First-principles data

r2SCAN with HSE06 band edges gives an interstitial hydrogen atom (H$_{i}$) in alpha-aluminum fluoride in R$\bar{3}$c (optimal growth conditions for doping, H at -0.71 eV on a chemical-potential scale where the pure element is 0) (remark: not checked against measurements) a formation energy with Fermi level at valence band top (charge +1) of -3.25 eV, a formation energy with Fermi level at valence band top (charge 0) of 3.40 eV, a formation energy with Fermi level at valence band top (charge -1) of 11.42 eV and a formation energy with Fermi level in mid gap of 2.01 eV.
HSE06 gives boron replacing oxygen (BO) in tetragonal hafnium oxide (chemical potentials referenced to the elemental phases) (remark: not checked against measurements) a formation energy with Fermi level at valence band top (charge -3) of 21.89 eV.
r2SCAN with HSE06 band edges predicts that interstitial Cr in zinc-blende AlAs in F-43m (in the growth that favours it most, with chemical potentials relative to the elements of -0.02 eV for Cr) (remark: a lower state may be missing; not checked against measurements) has a formation energy with Fermi level at valence band top (charge +2) of 0.46 eV, a formation energy with Fermi level at valence band top (charge +1) of 0.59 eV and a formation energy with Fermi level in mid gap of 1.64 eV.
r2SCAN with HSE06 band edges gives erbium replacing silicon (ErSi) in 3C-silicon carbide in F$\bar{4}$3m (μ_Er = 0 eV and μ_Si = 0 eV, referenced to the elements) (remark: not converged with the cell's size; the guest's 4f shell is frozen; not checked against measurements) a formation energy with Fermi level at valence band top (charge +1) of 3.66 eV, a formation energy with Fermi level at valence band top (charge 0) of 4.16 eV, a formation energy with Fermi level at valence band top (charge -1) of 5.25 eV and a formation energy with Fermi level in mid gap of 4.13 eV.
r2SCAN with HSE06 band edges predicts that an interstitial chromium atom (Cr$_{i}$) in diamond cubic silicon (optimal growth conditions for doping, Cr at -0.79 eV on a chemical-potential scale where the pure element is 0) (remark: a lower state may be missing; the defect may not keep this charge in a larger cell) has a formation energy with Fermi level at valence band top (charge +2) of 2.16 eV.
HSE06 predicts that an interstitial aluminum atom (Al$_{i}$) in β-silicon nitride (chemical potentials referenced to the elemental phases) (remark: a lower state may be missing; not checked against measurements) has a formation energy with Fermi level at valence band top (charge -4) of 23.97 eV.
r2SCAN with HSE06 band edges gives silicon replacing niobium (SiNb) in B-niobium pentoxide in C2/c (dopant-favourable growth limit, (Δμ_Si, Δμ_Nb) = (-6.86, -7.36) eV with respect to the elements) (remark: not checked against measurements) a formation energy with Fermi level at valence band top (charge +3) of -1.59 eV, a formation energy with Fermi level at valence band top (charge +2) of 0.70 eV, a formation energy with Fermi level at valence band top (charge +1) of 2.10 eV, a formation energy with Fermi level at valence band top (charge 0) of 3.30 eV, a formation energy with Fermi level at valence band top (charge -1) of 4.54 eV and a formation energy with Fermi level in mid gap of 2.51 eV.
r2SCAN with HSE06 band edges gives an interstitial zinc atom (Zn$_{i}$) in ordered Hf$_{0.5}$Zr$_{0.5}$O$_{2}$ in P$\bar{1}$ (ordered alloy, under the most favorable growth conditions for the defect, Δμ_Zn = 0 eV relative to the elemental phase) (remark: a lower state may be missing; not checked against measurements) a formation energy with Fermi level at valence band top (charge +2) of -3.73 eV, a formation energy with Fermi level at valence band top (charge +1) of 0.73 eV, a formation energy with Fermi level at valence band top (charge 0) of 4.57 eV and a formation energy with Fermi level in mid gap of 1.65 eV.
r2SCAN with HSE06 band edges predicts that an interstitial oxygen atom (O$_{i}$) in Si$_{2}$CN$_{4}$ (silicon carbodiimide nitride) in Aea2 (μ_O = -3.17 eV referenced to elemental O) (remark: a lower state may be missing; the host itself is unstable; the chemical potentials are unsure; not checked against measurements) has a formation energy with Fermi level at valence band top (charge 0) of 3.65 eV, a formation energy with Fermi level at valence band top (charge -1) of 6.51 eV, a formation energy with Fermi level at valence band top (charge -2) of 9.32 eV and a formation energy with Fermi level in mid gap of 3.54 eV.
r2SCAN with HSE06 band edges predicts that scandium replacing indium (ScIn) in ZnInGaO$_{4}$ (indium gallium zinc oxide) in R3m (dopant-favourable growth limit, (Δμ_Sc, Δμ_In) = (-8.01, -2.98) eV with respect to the elements) (remark: not checked against measurements) has a formation energy with Fermi level at valence band top (charge 0) of 0.34 eV and a formation energy with Fermi level in mid gap of 0.34 eV.
r2SCAN with HSE06 band edges gives hafnium replacing lead (HfPb) in tetragonal lead titanate (dopant-favourable growth limit, (Δμ_Hf, Δμ_Pb) = (-6.02, 0) eV with respect to the elements) (remark: not checked against measurements) a formation energy with Fermi level at valence band top (charge +2) of -2.48 eV, a formation energy with Fermi level at valence band top (charge +1) of 0.31 eV and a formation energy with Fermi level in mid gap of 0.58 eV.
r2SCAN+rVV10 with HSE06 band edges gives an interstitial potassium atom (K$_{i}$) in 2H-tungsten diselenide (optimal growth conditions for doping, K at -1.48 eV on a chemical-potential scale where the pure element is 0) (remark: a lower state may be missing; not converged with the cell's size; not checked against measurements) a formation energy with Fermi level at valence band top (charge +1) of 1.91 eV and a formation energy with Fermi level in mid gap of 2.67 eV.
r2SCAN with HSE06 band edges predicts that zinc replacing gallium (ZnGa) in β-gallium oxide (Wyckoff 4i, first shell of 4 O, mean neighbour distance 1.85 Å, at the chemical-potential limit most favourable to the defect (Zn: -2.56 eV, Ga: -3.57 eV, zero = pure element)) (remark: not checked against measurements) has a formation energy with Fermi level at valence band top (charge -1) of 3.56 eV and a formation energy with Fermi level in mid gap of 1.46 eV.
r2SCAN with HSE06 band edges + a polaron self-interaction correction gives bismuth replacing lead (BiPb) in Pb$_{2}$ZrTiO$_{6}$ (PZT 50/50) in R3m (Wyckoff 3a site with 9 O neighbours, mean distance 2.77 Å, under the most favourable growth conditions, Δμ_Bi = 0 eV and Δμ_Pb = -0.34 eV relative to the elemental phases) (remark: a lower state may be missing; not checked against measurements) a formation energy with Fermi level at valence band top (charge 0) of 1.42 eV.
r2SCAN with HSE06 band edges predicts that interstitial Ar in alpha-Al2O3 in R-3c (in the growth that favours it most, with chemical potentials relative to the elements of 0 eV for Ar) (remark: a lower state may be missing; not checked against measurements) has a formation energy with Fermi level at valence band top (charge +1) of 10.22 eV, a formation energy with Fermi level at valence band top (charge 0) of 12.70 eV, a formation energy with Fermi level at valence band top (charge -1) of 20.92 eV, a formation energy with Fermi level at valence band top (charge -2) of 28.61 eV and a formation energy with Fermi level in mid gap of 12.70 eV.
r2SCAN with HSE06 band edges predicts that an interstitial fluorine atom (F$_{i}$) in rutile germanium dioxide in P4$_{2}$/mnm (optimal growth conditions for doping, F at -2.36 eV on a chemical-potential scale where the pure element is 0) (remark: a lower state may be missing; not checked against measurements) has a formation energy with Fermi level at valence band top (charge +1) of 3.17 eV, a formation energy with Fermi level at valence band top (charge 0) of 5.69 eV, a formation energy with Fermi level at valence band top (charge -1) of 7.73 eV and a formation energy with Fermi level in mid gap of 5.05 eV.
r2SCAN with HSE06 band edges predicts that interstitial C in ceria (CeO2) in Fm-3m (in the growth that favours it most, with chemical potentials relative to the elements of 0 eV for C) (remark: a lower state may be missing; not checked against measurements) has a formation energy with Fermi level at valence band top (charge +4) of -6.10 eV, a formation energy with Fermi level at valence band top (charge +3) of -3.79 eV, a formation energy with Fermi level at valence band top (charge +1) of 1.70 eV, a formation energy with Fermi level at valence band top (charge 0) of 4.44 eV and a formation energy with Fermi level in mid gap of 1.15 eV.
r2SCAN with HSE06 band edges + a hydrogenic model with r2SCAN's band mass gives an interstitial magnesium atom (Mg$_{i}$) in wurtzite zinc oxide in P6$_{3}$mc (optimal growth conditions for doping, Mg at -2.66 eV on a chemical-potential scale where the pure element is 0) (remark: a lower state may be missing; not checked against measurements) a formation energy with Fermi level at valence band top (charge +1) of 0.63 eV and a formation energy with Fermi level at valence band top (charge 0) of 3.14 eV.
r2SCAN with HSE06 band edges predicts that titanium replacing tantalum (TiTa) in Ta$_{3}$N$_{5}$ (tantalum(V) nitride) in Cmcm (Wyckoff 4c, coordination shell 6 × N, avg. distance 2.08 Å, μ − μ(element) = -3.09 eV for Ti and -1.68 eV for Ta) (remark: not checked against measurements) has a formation energy with Fermi level at valence band top (charge +3) of -0.51 eV, a formation energy with Fermi level at valence band top (charge +2) of 0.57 eV, a formation energy with Fermi level at valence band top (charge +1) of 1.92 eV, a formation energy with Fermi level at valence band top (charge -1) of 2.88 eV and a formation energy with Fermi level in mid gap of 1.74 eV.
HSE06 gives silicon replacing nitrogen (SiN) in ordered In$_{0.125}$Al$_{0.875}$N in Cm (ordered compound, not a random alloy, Wyckoff site 2a, 4 × Al at d$_{avg}$ = 1.94 Å, Δμ$_{i}$ = 0 for every element i (relative to the pure element)) (remark: an unsure finite-size correction; not checked against measurements) a formation energy with Fermi level at valence band top (charge +5) of -0.33 eV.
r2SCAN+rVV10 with HSE06 band edges predicts that bromine replacing tellurium (BrTe) in α-germanium telluride (dopant-favourable growth limit, (Δμ_Br, Δμ_Te) = (-1.08, -0.08) eV with respect to the elements) (remark: not checked against measurements) has a formation energy with Fermi level at valence band top (charge +1) of 0.82 eV, a formation energy with Fermi level at valence band top (charge -1) of 2.41 eV and a formation energy with Fermi level in mid gap of 1.19 eV.
r2SCAN+rVV10 with HSE06 band edges predicts that Y on Mo's site in 2H-MoS2 in P63/mmc (in the growth that favours it most, with chemical potentials relative to the elements of -5.95 eV for Y and -2.81 eV for Mo) (remark: not checked against measurements) has a formation energy with Fermi level at valence band top (charge 0) of 3.98 eV, a formation energy with Fermi level at valence band top (charge -1) of 4.15 eV, a formation energy with Fermi level at valence band top (charge -2) of 5.07 eV, a formation energy with Fermi level at valence band top (charge -3) of 6.50 eV and a formation energy with Fermi level in mid gap of 3.41 eV.
r2SCAN with HSE06 band edges predicts that sulfur replacing silicon (SSi) in hexagonal molybdenum disilicide (dopant-favourable growth limit, (Δμ_S, Δμ_Si) = (-1.29, -0.49) eV with respect to the elements) (remark: an unsure finite-size correction; the defect may not keep this charge in a larger cell; not checked against measurements) has a formation energy with Fermi level at valence band top (charge -4) of 5.77 eV.
r2SCAN with HSE06 band edges + a polaron self-interaction correction gives yttrium replacing silicon (YSi) in α-quartz silica in P3$_{2}$21 (dopant-favourable growth limit, (Δμ_Y, Δμ_Si) = (-8.58, -6.86) eV with respect to the elements) (remark: not converged with the cell's size; not checked against measurements) a formation energy with Fermi level at valence band top (charge 0) of 3.68 eV.